Computed values

formula  space group  system  theory  remark  result
Ga-Zn-O in the amorphous phase (Ga:Zn at. ratio 5:1)  -  O atom (bonded to 3 Ga at 1.85 to 2.00 Å), no defects, quench #4  LAK on r²SCAN geometries  such values missed their lab check; a learned potential made the glass  ¹⁷O QCC (C_Q) 3.97 MHz
isolated Nb atom adsorbed at the B-type ledge of Ir(111) (triangular microfacet geometry)  -  -  r²SCAN+rVV10  this method missed its lab check on metal adatoms; the program warned about an electronic state  energy change on adsorbing a free atom at the step's foot (negative if bound) -8.140 eV
Zr  P63/mmc  interstitial B diffusion, rate-limiting transition state for 3D diffusion, B adjacent to 6 Zr  r2SCAN meta-GGA  -  lower vibrational energy ħω of B perpendicular to the migration path (host atoms fixed) 53 meV; higher B vibrational frequency ħω normal to the jump path in a rigid host lattice 78 meV
Si₂=N• dangling bond with added H near the polar-face Si3N4/Al0.25Ga0.75N interface  -  interface 2, Al0.25Ga0.75N (000-1) (N face)/amorphous Si3N4, d = 3.4 Å into the Si3N4  r2SCAN meta-GGA  one site in one model; a lower structure may be missing; not checked against measurements  H removal energy referenced to the free atom at EF = (Ec + Ev)/2 of Al0.25Ga0.75N (positive if bound) 4.26 eV; energy cost of removing the bound H as a free atom with EF at the conduction band edge of Al0.25Ga0.75N 2.88 eV